Calculated properties

[r²SCAN] Y6RuSb2 (space group No. 189), neutral Y vacancy (12-fold site), 27-atom cell, from the pure elements: ΔEf = 2.0 eV
[AM05] Ti2WMn3 (space group No. 123), neutral W on the Mn site (8-fold site), 24-atom cell, from the pure elements (remark: doubtful: it includes the strain energy of another functional's geometry): ΔEf = 1.1 eV
[HSE] CaMoO4 (space group No. 141), neutral O vacancy, 48-atom cell, from the pure elements (remark: doubtful: it includes the strain energy of another functional's geometry): ΔEf = 4.9 eV
[HSE] V7Ge (space group No. 139), neutral vanadium vacancy (site 1 of 3), 32-atom cell, Ge-rich (remark: doubtful: it includes the strain energy of another functional's geometry): ΔEf = 1.7 eV
[MS0] Sn3Ge4Se2Te5 (space group No. 8), neutral Sn on the Se site (next to 3 Ge and 3 Sn), 42-atom cell, from the pure elements (remark: doubtful: it includes the strain energy of another functional's geometry): ΔEf = 1.3 eV
[HSE] HfZrAg (space group No. 129), neutral Hf vacancy, 24-atom cell, from the pure elements (remark: doubtful: it includes the strain energy of another functional's geometry): ΔEf = 2.8 eV
[GGA-PBEsol] NbPdGe (space group No. 189), neutral Ge on the Pd site, 27-atom cell, from the pure elements: ΔEf = 1.4 eV
[HSE] Ti2ZnSn (space group No. 123), neutral Ti vacancy, 32-atom cell, from the pure elements (remark: doubtful: it includes the strain energy of another functional's geometry): ΔEf = 1.6 eV
[r²SCAN] Fr2CuF5 (space group No. 123), neutral F vacancy (5-fold site), 32-atom cell, from the pure elements: ΔEf = 1.5 eV
[GGA-PBEsol] AgCu2I4 (space group No. 111), neutral I vacancy, 28-atom cell, from the pure elements: ΔEf = 1.3 eV
[PET-MAD-S 1.6 (machine-learned potential)] ordered Sn0.2Si0.8 (space group No. 8), neutral Sn on the Si site (site 4 of 5), 30-atom cell, Sn-rich: ΔEf = 0.5 eV
[GGA-PBEsol] ordered Zr0.25Ti0.75Si0.875Ge0.125 (space group No. 8), neutral Si vacancy (site 1 of 5), 32-atom cell, from the pure elements: ΔEf = 2.9 eV
[r²SCAN] SrRuIrGa2 (space group No. 119), neutral Ir on the Ga site, 25-atom cell, from the pure elements: ΔEf = 1.5 eV
[r²SCAN] SrZn3Ga (space group No. 107), neutral Zn vacancy (5-fold site), 25-atom cell, from the pure elements: ΔEf = 1.1 eV
[GGA-PBEsol] Co2AgZn9 (space group No. 123), neutral Co on the Zn site (site 1 of 4), 48-atom cell, from the pure elements: ΔEf = 0.6 eV
[BEEF-vdW] Ti2Hf3C3N2 (space group No. 160), neutral C vacancy (site 3 of 3), 40-atom cell, from the pure elements (remark: doubtful: it includes the strain energy of another functional's geometry): ΔEf = 1.6 eV
[r2SCAN+SOC] Pt7PdGe2Si6 (space group No. 6), neutral Ge vacancy (next to 6 Pt and 2 Si), 32-atom cell, from the pure elements (remark: doubtful: it includes the strain energy of another functional's geometry): ΔEf = 0.5 eV
[GGA-PBEsol] MgIn2SnO6 (space group R3), neutral Sn vacancy, 40-atom cell, from the pure elements: ΔEf = 11.3 eV
[DFT-LDA] MnCoAl12 (space group No. 38), neutral Mn on the Al site (next to 9 Al and 2 Co), 42-atom cell, from the pure elements (remark: doubtful: it includes the strain energy of another functional's geometry): ΔEf = 0.1 eV
[HSE] Ba3InSe4Cl (space group No. 140), neutral Li interstitial, 36-atom cell, from the pure elements (remark: doubtful: it includes the strain energy of another functional's geometry): ΔEf = 0.5 eV
[GGA-PBEsol] FeAlGe (space group No. 107), neutral Al on the Ge site, 27-atom cell, from the pure elements: ΔEf = -0.6 eV
[PET-MAD-S 1.6 (machine-learned potential)] Y3AsS2 (space group No. 71), neutral S vacancy, 30-atom cell, from the pure elements: ΔEf = 4.5 eV
[HSE] BaPtS6 (space group P-1), neutral S vacancy (next to 1 S), 24-atom cell, from the pure elements (remark: doubtful: it includes the strain energy of another functional's geometry): ΔEf = 0.3 eV
[r²SCAN] Na2TlInS4 (space group P2/m), neutral Na vacancy (site 2 of 2), 32-atom cell, from the pure elements: ΔEf = 3.5 eV
[GGA-PBEsol] PdNiGe (space group No. 129), neutral He interstitial, 24-atom cell, from the pure elements: ΔEf = 3.3 eV
[HSE] CoPdAu2In (space group No. 156), neutral In on the Au site (11-fold site), 30-atom cell, from the pure elements (remark: doubtful: it includes the strain energy of another functional's geometry): ΔEf = -0.1 eV
[r²SCAN] Hg5O4Br2 (space group No. 72), neutral O vacancy, 44-atom cell, from the pure elements (remark: doubtful: it includes the strain energy of another functional's geometry): ΔEf = 1.0 eV
[PET-OMat-S (machine-learned potential)] Mo8Ru (space group No. 139), neutral Mo vacancy (next to 6 Mo and 2 Ru), 27-atom cell, Ru-rich: ΔEf = 2.0 eV
[GGA-PBEsol] Nb4Rh (space group R-3m), neutral Rh vacancy, 35-atom cell, Nb-rich: ΔEf = 3.1 eV
[SevenNet-0 (machine-learned potential)] Pd3Cu13 (space group No. 38), neutral Pd on the Cu site (site 6 of 7), 32-atom cell, Pd-rich: ΔEf = -0.2 eV
[r²SCAN] Au2AgAl (space group No. 123), neutral Al on the Au site, 32-atom cell, from the pure elements: ΔEf = 0.4 eV
[PET-OMat-S (machine-learned potential)] Sr2Au6AgZn (space group No. 12), neutral H interstitial, 30-atom cell, from the pure elements: ΔEf = 0.4 eV